Formula & Space group & Method & Result \\
\hline
orthorhombic Cd2MgSe2S & Cmc2_1 & r2SCAN+rVV10 & theoretical density 4.61 g/cm³; energy above the lowest-energy combination of other phases 42 meV atom⁻¹; cohesion energy 3.17 eV/atom \\
Sr3(BO3)P & P63/mmc & r2SCAN+rVV10 & formation energy from the elements -2.6 eV/atom \\